Calculated properties

When Al-terminated θ-CuAl2(001) with 16.0 O atoms per nm², deposited at random and annealed (configurational average (2 samples), supercell area A = 144 Å²) is calculated with PBEsol + Boltzmann transport (remark: the same calculation in r2SCAN missed its lab check on pure metals), the diffuseness 1 - p of electron scattering (share of drift momentum lost, 0 if specular) is 0.801 and the added resistivity times thickness per surface of a thick film is 15.20 μΩ cm nm.

We ran ωB97M-V/SMD//B3LYP-D4 on the aqueous-phase hydrolysis of the Ga-As linkage by water in the Ga(OH)2(H2O)-AsH2 cluster representing GaAs (hydrolysis in pure H₂O, 4 explicit waters in addition to the reactants) (remark: this method missed its lab check; includes the metal's uptake of water; the metal may hold too few waters) and found that its Gibbs energy of the reactant complex relative to the separated reactants (25 °C) is -4.8 kJ/mol, its Gibbs energy of the first transition state relative to the separated reactants (H transfer, 25 °C) is 76.4 kJ/mol, its Gibbs energy of the intermediate relative to the separated reactants (with the bond whole and no new group other than water on the metal, 25 °C) is 34.1 kJ/mol and its Gibbs energy of the product complex relative to the separated reactants (25 °C) is 6.9 kJ/mol.

When an O atom (bonded to 1 In, 1 Ga and 1 Zn; 2.73 Å from the defect) at an O vacancy holding one H (charge +1; as H on metal; the missing O was bonded to 1 In and 2 Ga; nearest metals Ga at 1.8 Å, Ga at 1.8 Å, In at 2.2 Å, Zn at 3.4 Å and In at 3.4 Å) in low-density a-InGaZnO4 model with ρ = 5.53 g·cm⁻³ is calculated with DFT-r2SCAN (remark: such values missed their lab check; a learned potential made the glass), the quadrupole coupling C_Q of ¹⁷O is 5.74 MHz and the field-gradient asymmetry η is 0.46.

When the gas-phase dissociation ZnMe(iPr) → Zn(iPr) + CH3 is calculated with ωB97M-V//ωB97X-D3(BJ) (remark: not checked against measurements), the bond dissociation energy at 0 K is 3.04 eV.

When interstitial H near the interface of nitrided SiO2 on 4H-SiC(11-20) (within amorphous SiO2, 3.8 Å off interface 2, attached to 1 N in charge state q = +1, to 1 Si in charge state q = -1) is calculated with TASK (remark: one site in one model; a metastable level in HSE06; the same calculation in HSE06 missed its lab check), the transition level above valence band of 4H-SiC (0/-1) is 0.68 eV.

When an O atom (of a hydroxyl; neighbours In at 2.15 Å (which has 6 O), In at 2.18 Å (6 O), In at 2.54 Å (6 O); H at 0.993 Å; 0.99 Å from the defect) at interstitial H (charge +1; as a hydroxyl; nearest metals In at 2.6 Å, Zn at 2.6 Å, In at 2.7 Å, In at 2.9 Å and In at 3.0 Å) in amorphous In-Zn oxide (In:Zn = 1:1) (1 eV broadening, energy scale calibrated to ZnO's measured peak) is calculated with r²SCAN with a full core hole (remark: not checked against measurements; a learned potential made the glass; includes a lasting rearrangement of the glass), the peak cross-section of the O K-edge absorption (1st of 3 peaks) is 0.88 Mb, the peak cross-section of the O K-edge absorption (2nd of 3 peaks) is 0.95 Mb and the peak cross-section of the O K-edge absorption (3rd of 3 peaks) is 0.90 Mb.

We ran DFT-HSE06 on a vacancy of C next to a vacancy of Si in 3C-SiC in F-43m (3C polytype, charge +1, spin 3/2, about C3v symmetry, nucleus: Si with 4 C at 1.85 to 1.89 Å, 1.85 Å from the atom with the most spin, mean of 3 alike) (remark: a state with opposed spins is lower; not HSE06's ground state; the isotropic part lacks core polarization) and found that its isotropic ²⁹Si hyperfine coupling a is 11.0 MHz and its axial ²⁹Si hyperfine coupling b (A∥ = a + 2b) is 0.10 MHz.

We ran rev-vdW-DF2//r²SCAN+rVV10 on bis(cyclopentadienyl)dimethylhafnium adsorbed on amorphous MoO3 slab with a surface OH density of 4.1 per nm², modeling the native oxide on molybdenum (A = 1.46 nm² per cell) (remark: not checked against measurements; one patch of a glass that a learned potential made) and found that its molecular adsorption energy (negative if bound) is -0.78 eV.

We ran optB88-vdW//rev-vdW-DF2 on CH3CH(CH3)CH3 adsorbed on the Si-terminated (112) surface of tetragonal WSi2 (remark: the same calculation in rev-vdW-DF2 missed its lab check on binding energies) and found that its harmonic free energy of adsorption at 10 Pa (200 °C) is 0.61 eV, its harmonic free energy of adsorption at 10 Pa (300 °C) is 0.83 eV and its harmonic free energy of adsorption at 10 Pa (400 °C) is 1.04 eV.

We ran r²SCAN+rVV10 on Zn-substituted wurtzite AlN, 18.8% on cation sites, with 6.25% of N sites vacant to compensate (zero pressure, one Al39Zn9N45 SQS) and found that its volume per cation site is 21.62 Å³, its c/a ratio is 1.597 and its mean internal parameter u is 0.3875.

We ran r²SCAN+rVV10 on an unsupported (001) slab of rutile TiO2 (space group P42/mnm) containing 10 cation layers (2×2 slab, coverage of 4 HCl per 84 Å² on each face) (remark: not checked against measurements) and found that its effective coordination number in cation layer 1 (counted from the surface, mean of both faces) is 4.7, its effective coordination number in cation layer 2 (counted from the surface, mean of both faces) is 5.4, its effective coordination number in cation layer 3 (counted from the surface, mean of both faces) is 5.6, its effective coordination number in cation layer 4 (counted from the surface, mean of both faces) is 5.8 and its effective coordination number in cation layer 5 (counted from the surface, mean of both faces) is 5.8.

When Sc(C2H4)I2* → ScI2* + C2H4* on Al/Sc-terminated Al3Sc(111) is calculated with harmonic transition-state theory on RPBE//rev-vdW-DF2, the log10 of the forward rate constant in s⁻¹ (200 °C) is 11.0, the log10 of the forward rate constant in s⁻¹ (300 °C) is 11.7, the log10 of the forward rate constant in s⁻¹ (400 °C) is 12.1 and the log10 of the backward rate constant in s⁻¹ (300 °C, per site at unit coverages) is 12.1.

When Ca-substituted wurtzite AlN, 12.5% on cation sites, with 4.17% of N sites vacant to compensate (fully relaxed, single Al42Ca6N46 SQS, single domain) is calculated with r²SCAN+rVV10 (remark: this method missed its lab check), the piezoelectric constant d33 is 8.7 pm/V, the piezoelectric constant d31 is -3.7 pm/V, the piezoelectric constant d15 is -4.2 pm/V and the piezoelectric constant d33,f of a clamped film (along c) is 6.02 pm/V.

We ran r²SCAN+rVV10 on one Kr atom in amorphous Si40O40N18C10H14 cell representing SiOCN with 11 at.% H (one cell's bottleneck, ring composition 11 Si, 2 C, 2 N, 7 O, center 2.29 Å from the nearest unperturbed host atom, shortest guest–host distance 2.47 Å (Kr–H)) (remark: not checked against measurements; the glass is a bond-switching model) and found that its barrier to permeation (highest point of the easiest path through the glass, relative to the free gas) is 0.54 eV, its barrier to diffusion (highest point of the easiest path through the glass, relative to the lowest site) is 0.86 eV and its zero-point correction to the barrier to permeation is 0.02 eV.

We ran rev-vdW-DF2 on an ordered monolayer of the thiol C10H5F17S (R-SH → RS* + ½ H2, R = 1H,1H,2H,2H-perfluorodecyl) on clean copper (100) surface (3.16 × 10¹⁴ molecules/cm², 1 per cell) (remark: this kind of calculation missed its lab check; without the metal adatoms that real thiolates bind) and found that its monolayer thickness (from the uncoated surface's top atom to the molecules', not counting H) is 12.6 Å.

When the gas-phase dissociative electron attachment e⁻ + SiMe(SH) → SiMe⁻ + SH is calculated with r²SCAN-D4//ωB97X-D3(BJ) (remark: not checked against measurements), the thermochemical threshold energy at 0 K is 2.75 eV.